DFT results

Y2ScInAlN5 (Imm2) by SevenNet-l3i5 (machine-learned potential) (remark: doubtful: the cell and its end members may not have kept one structure) => enthalpy of mixing ΔH_mix from the Imm2 end members Sc₃InAlN₅ and Y₃InAlN₅ 8.21 meV atom⁻¹
YSc₂InAlN₅ (Imm2) by r²SCAN (remark: doubtful: the cell and its end members may not have kept one structure) => enthalpy of mixing ΔH_mix from the Imm2 end members Sc₃InAlN₅ and Y₃InAlN₅ 4.766 meV atom⁻¹